Within TASK, an O vacancy with added N near the interface of amorphous HfO2 on amorphous InGaZn4O7 (0.2 Å into the amorphous HfO2 from interface 1) (remark: one site in one model; one charge is only metastable; includes a wider rearrangement of the stack; the same calculation in HSE06 missed its lab check) is found to have an ε(+1/0) − E_VBM, a-InGaZn4O7 of 2.31 eV.

Sn-doped polar orthorhombic ZrO2 (Pca2₁) with Sn on 6.25% of cation sites (coherently strained (001) film, +2% biaxial, disorder represented by one Zr30Sn2O64 quasirandom cell, single ferroelectric domain, 1-axis long, 3-axis parallel to the fluorite-referenced polarization) was studied in r2SCAN (remark: not checked against measurements), where its e33 equals -2.31 C/m², its e31 equals -3.79 C/m², its e32 equals -2.34 C/m², its e15 equals -0.65 C/m² and its e24 equals 0.50 C/m².

interstitial Mo in amorphous Ta3N5 (defect charge +6, EF at mid-gap, mean over cells (lowest-energy site in each)) was studied in r²SCAN+rVV10 on r²SCAN geometries (remark: not checked against measurements; a learned potential made the glass), where its E_sol vs. bulk Mo equals -2.89 eV and its incorporation energy relative to an isolated Mo atom equals -8.87 eV.

Within PBEsol on HSE06 geometries, Mo incorporated on the Ga sublattice in monoclinic gallium sesquioxide (charge 0, spin 3/2, on the Ga site with 6 O at a mean 2.00 Å, about Cs symmetry, nucleus: Ga with 4 O at 1.82 to 1.86 Å, 3.37 Å from the atom with the most spin, mean of 2 alike) (remark: the isotropic part lacks core polarization) is found to have an A_iso(⁶⁹Ga) of 32.0 MHz and a ⁶⁹Ga anisotropic hyperfine parameter b (A∥ = a + 2b) of 0.95 MHz.

the transition state for the gas-phase protolysis reaction SiBr4 + PH3 → PH2SiBr3 + HBr (via the spin-singlet route) was studied in ωB97X-D3(BJ), where its abs(ν_imag) equals 842 cm⁻¹, its Br–P bond length (additional bond between the reactants) equals 2.98 Å, its Mayer bond order of the additional Br–P bond between the two reactants equals 0.24 and its sum of Hirshfeld atomic charges Σq over the fragment from reactant 1 equals -0.32 e.

Within r²SCAN+rVV10, a surface W atom (bonded to 10 W, and to Si of the adsorbate; level with the adsorbate-free surface's top heavy atom) beside reacted Si(nPr)(OMe)3 (split into C5H13O2Si (on W) and CH3O (on W)) on bare W(110) (coverage 0.67 per nm²) (remark: other products may be lower) is found to have a length of the shortest tungsten–tungsten bond of 2.69 Å, a W-W bond length (max) of 3.20 Å and a surface–adsorbate W–Si bond length of 2.52 Å.

Within LAK on r²SCAN geometries, an In atom (bonded to 6 O; to 5 O without the defect; 3.96 Å from the defect) at interstitial H (charge +1; as a hydroxyl; nearest metals Ga at 2.5 Å, In at 2.6 Å, Ga at 2.6 Å, Ga at 2.7 Å and In at 2.8 Å) in amorphous oxide of In and Ga in the atomic ratio 1:5 (remark: such values missed their lab check, which had only other elements; a learned potential made the glass) is found to have a ¹¹⁵In quadrupolar coupling constant C_Q of 272 MHz.

The removal of one surface atom as PO(g) on initially bare InP(110), after adsorbing 24.5 O per nm² (1.47 nm² cell) was studied in RPBE//r²SCAN+rVV10 (remark: not checked against measurements; a rebuilt layer, which a real surface needn't reach; an upper bound), where its ΔE_removal at the most favorable site found, with any ligands drawn from the surface equals 6.60 eV.

Within a mean-field microkinetic model on rev-vdW-DF2 (worse than guessing on published processes), thermal ALD of Mo3Si on Si-terminated Mo3Si(110) from MoOCl4, then SiH3CH3 (doses: 10 Pa for 2 s then 100 Pa for 10 s, with 5 s purges) (remark: this model missed its lab check; some by-products' volatility is assumed; saturation is unsure, as dense layers rebuild the surface; no growth of Mo3Si, with solid C favoured; that may be false, as this functional puts deposition too far uphill; not yet steady) is found to have a net growth per cycle (GPC) of Mo at 200 °C of 0.00 atoms/nm² and a net growth per cycle (GPC) of Si at 200 °C of 0.051 atoms/nm².

Ru on Zn's site in MgZn7Se8 in F-43m (an ordered alloy, on the 4b site with 4 Se neighbours at a mean 2.47 Å) was studied in HSE06, where its maximum stable charge state, q_max equals 2 e and its lowest stable charge state equals -1 e.

Within scalar-relativistic ωB97M-V, an isolated pair of neutral Hf and Hg atoms (lowest electronic state found, relative to the separate atoms) (remark: not checked against measurements) is found to have an interaction potential at an internuclear distance of 1 Å of 315.2 eV.

Within HSE06, interstitial H near the interface of Al2O3 on cation-terminated In0.5Ga0.5As(001) (0.6 Å into the amorphous Al2O3 from interface 1, the upper cation-terminated (001) face of In0.5Ga0.5As against Al2O3, bonded to 1 O at charge +1, bonded to 1 O at charge -1, Fermi level at the VBM of In0.5Ga0.5As, against H2 molecules) (remark: one site in one model; the H stays a proton, with its electrons on the stack's own atoms; not converged with the cell's size; not checked against measurements) is found to have an E_f (q = 0) of 1.02 eV.

Within DD-r²SCAN, Re on W's site in 2H-WSe2 in P63/mmc (net spin 1 μB at charge 0 and 0 μB at charge -1) (remark: probably too deep) is found to have a (0/-1) charge transition level above the VBM of 1.40 eV and a (0/-1) charge transition level below the CBM of 0.04 eV.

Within r²SCAN+rVV10, strontium and niobium co-doped tetragonal-phase HfO2 (P42/nmc), at 6.25% and 12.5% of cation sites, respectively (σ = 0, single SQS configuration, Hf26Nb4Sr2O64) (remark: the tetragonal cell is distorted, and is tetragonal only on average) is found to have a volumetric mass density of 9.446 g/cm³ and an ω_eff of the polar phonons of 222 cm⁻¹.

An O atom (in CH2O; bonded to C, and to 3 Co of the surface) of the adsorbed product of the step OMe* → H2C=O* + H* (earlier: OMe is adsorbed alone) on bare Co(0001) surface (adsorbed at an areal density of 1.19/nm²) was studied in PBEsol ΔSCF on r²SCAN+rVV10 geometries (remark: the product may have lower forms), where its O 1s core-level binding energy (CLBE, Fermi-level reference, aligned to one measured peak) equals 531.54 eV.

Within HSE06 (partly with r²SCAN force constants) + T-matrix and Boltzmann transport, W incorporated on the C sublattice in 4H-carborundum (4H structure, W relaxed to an interstitial-like position next to the vacant hexagonal carbon site, defect charge +2, 1×10²⁰ defects per cm³, excluding scattering by free carriers, mean over crystal directions) (remark: the same calculation in r2SCAN missed its lab check on dopants that give free carriers; the defect's scattering is probably a little low; from a small supercell, whose images affect the defect strongly) is found to have a κL (300 K, defect IFC perturbation only) of 158 W/(m K).

Within HSE06, the in-layer H interstitial in free-standing GaSe monolayer (remark: not checked against measurements) is found to have a binding energy of the free neutral atom to the sheet (positive if bound) of 0.60 eV.

Within r²SCAN+rVV10, CaTiO3 perovskite (1 W_Ti + 1 Ca vacancy per 8 f.u.) (most stable configuration found, fully relaxed, P1 symmetry, pseudocubic a ≤ b ≤ c) (remark: this method missed its lab check; the perovskite cell's tilts and polarity may come from its cation order; the cell is polar, so this may be a frozen ferroelectric's response) is found to have a soft-mode frequency along the a axis of 127 cm⁻¹, a soft-mode frequency along the b axis of 87 cm⁻¹, a polar soft-mode frequency ωSM along c of 80 cm⁻¹, a soft-mode fraction of the ionic dielectric tensor component ε_ion,aa of 0.17, a relative contribution of the soft mode to the lattice dielectric constant along b of 0.24 and a soft-mode fraction of the ionic dielectric constant along c of 0.28.

La on Hf's site next to a vacancy of O in HfZrO4 in Pc (polar orthorhombic phase, Hf and Zr in alternate (001) planes, charge +2, spin 1/2, on the O site with 2 Hf and 1 Zr at a mean 2.11 Å, about C1 symmetry, nucleus: Zr with 7 O at 2.05 to 2.23 Å, 3.16 Å from the atom with the most spin) was studied in HSE06 (remark: the defect's images may have set the spin's place; the isotropic part is numerically unsure by about 3 MHz; the isotropic part lacks core polarization), where its isotropic hyperfine parameter a for zirconium-91 equals 3.58 MHz.

The recoil ejection of N from the surface of TiN(111), with a full layer of O in the places of the next N (single trajectory, N bonded to 6 Ti atoms of the slab and 2.18 Å lower than the highest atom, given 18.31 eV of kinetic energy along the outward normal, 0.93 nm² supercell, T = 0 K) was studied in r²SCAN molecular dynamics, where its force pulling the N atom back toward the surface at 3.46 fs equals 8.15 eV/Å, its force pulling the N atom back toward the surface at 7.37 fs equals 8.94 eV/Å, its force pulling the N atom back toward the surface at 11.29 fs equals 4.30 eV/Å, its force pulling the N atom back toward the surface at 16.64 fs equals 1.34 eV/Å, its force pulling the N atom back toward the surface at 22.4 fs equals 4.60 eV/Å and its force pulling the N atom back toward the surface at 28.17 fs equals 3.87 eV/Å.

Within PBEsol, calcium solute at the Σ5 (210)[001] coincidence-site-lattice symmetric tilt boundary in bcc molybdenum (one segregated atom for every 0.89 nm² of boundary) (remark: only its sign in r2SCAN was checked against measurements) is found to have a Δ(2γ_int) per solute atom in the Rice-Wang model, solute in the as-cleaved position (negative = embrittling) of -2.05 eV.

monoclinic Hf0.25Zr0.75O2, space group P21/c, doped with gallium (12.5% of cation sites) and containing 3.12% compensating oxygen vacancies (σ = 0, single SQS configuration, Zr21Hf7Ga4O62) was studied in r²SCAN+rVV10 (remark: not checked against measurements; the polar phase is strongly distorted), where its total energy relative to the ferroelectric orthorhombic phase (Pca21) equals -32.5 meV per formula unit.

Cl on Sb's site in AlSb in F-43m (neutral, Cl relaxed off the site, like an interstitial beside a vacancy) was studied in PBEsol, where its length of each of the 2 shortest Cl–Al contacts, counting neighbors of Cl and of its unrelaxed position equals 2.40 Å and its distance r(Cl–Al) to the 3rd–4th nearest Al (counting atoms neighbouring Cl or its initial position) equals 3.16 Å.

Interstitial Ag in ferroelectric LiTaO3 in R3c was studied in G0W0@r²SCAN + r²SCAN relaxation energies (remark: a lower state may be missing; less sure for a partly filled d or f shell; an unsure finite-size correction; the carriers may be the host's own; a charge may not be stable; the host's gap is unsure; the guest may have taken a host atom's site; not converged with the cell's size; not checked against measurements), where its (+5/+4) charge transition level above the VBM equals 0.79 eV.

Interstitial P in zinc-blende AlAs in F-43m (charge -1) was studied in PBEsol (remark: from a small supercell, whose images affect the defect strongly), where its minimum phosphorus–aluminum separation r_min equals 2.27 Å, its P–Al stretching force constant for the nearest Al atom equals 9.3 eV/Å², its minimum phosphorus–arsenic separation r_min equals 2.37 Å, its P–As stretching force constant for the nearest As atom equals 7.9 eV/Å², its phosphorus–aluminum separation for the 2nd to 3rd closest neighbouring aluminum atoms equals 2.42 Å and its k_stretch(P–Al) for the 2nd–3rd closest Al atoms to P equals 4.4 eV/Å².

Within RPBE on rescaled rev-vdW-DF2 geometries, Ga on one N site 2.4 Å below the N-terminated ε-TaN(10-11) surface (remark: the same calculation in rev-vdW-DF2 missed its lab check on pure metals) is found to have a substitution energy of Ga for N, Ga from gaseous GaH3 minus 3/2 H2, N returned to gaseous NH3 minus 3/2 H2 of 4.63 eV and an E_seg (vs. equivalent site 4.8 Å deep, negative when this site is preferred) of -0.75 eV.

Within r2SCAN, Zn impurity in RhSi (rhodium monosilicide) in Pnma (element-rich limits at μi = μi(pure element) or where a vacancy formation energy reaches zero, other compounds neglected) (remark: not checked against measurements) is found to have a Q_int (equilibrium, Rh-rich, from the most stable site) of 3.07 eV and a Q_int (equilibrium, Si-rich, from the most stable site) of 2.42 eV.

Pd incorporated on the Ti sublattice in TiC (titanium(IV) carbide) in Fm-3m was studied in r2SCAN (remark: not checked against measurements), where its solution energy of Pd relative to bulk Pd and bulk Ti equals 5.17 eV.

the gas-phase reaction of (η5-C5H5)Ni(NO) with HI to form NiI(NO) and C5H6 was studied in ωB97X-D3(BJ) (remark: spin-contaminated), where its r(Ni–C) of the reacting bond in the first reactant equals 2.14 Å, its MBO(Ni–C) for the reacting bond in the first reactant equals 1.74 and its Hirshfeld stockholder charge of the first reactant's nickel atom equals 0.17 e.

Y incorporated on the Hf sublattice adjacent to Y incorporated on the Hf sublattice in monoclinic hafnium(IV) oxide in P21/c (charge -1, spin 1/2, about C1 symmetry, nucleus: O with 3 Hf at 2.05 to 2.16 Å, 2.63 Å from the atom with the most spin) was studied in HSE06 (remark: a lower, rearranged state exists), where its principal component of A(¹⁷O) with the smallest absolute value equals -1.15 MHz, its intermediate-magnitude principal value of the ¹⁷O hyperfine tensor equals -1.62 MHz, its ¹⁷O principal hyperfine coupling constant (largest in magnitude) equals -48.3 MHz and its core contribution to the ¹⁷O Fermi contact term equals 13.2 MHz.

Within ωB97M-V/C-PCM//B3LYP-D4, the aqueous cleavage of the Hf-O bond of Hf(OH)3-OAl(OH)2(H2O) (a cluster model of doped or mixed HfO2) by HCl (3 more waters included explicitly, 1 mol dm⁻³ etchant with its components already associated, proceeds directly with no adduct) (remark: this method missed its lab check; the metal has fewer neighbors than in many solids, so may react far more easily than its film; the metal may hold too few waters; ωB97M-V's barriers on metals are below measured ones; forms with a further bridge, which can be much lower, were left out) is found to have a Gibbs free energy of activation ΔG‡ at 25 °C for the greatest climb from the reactants or any previously reached minimum (whether or not on the path) of 47.4 kJ mol⁻¹ and a log10 k (Eyring, per bond, k in s⁻¹, 25 °C, 1 M preassociated etchant) of 4.5.

Within harmonic transition-state theory on optB88-vdW//rev-vdW-DF2, the reaction CCCH2CH2CHO* → CCCH2CH2CO* + H* on Ir(100) (remark: the same calculation in rev-vdW-DF2 missed its lab check on barriers) is found to have a 200 °C forward rate constant, log10(k/s⁻¹) of 13.0, a 300 °C forward rate constant, log10(k/s⁻¹) of 13.1, a 400 °C forward rate constant, log10(k/s⁻¹) of 13.1 and a common logarithm of the rate constant of the back reaction in s⁻¹ per site, at 300 °C and unit coverages of 5.9.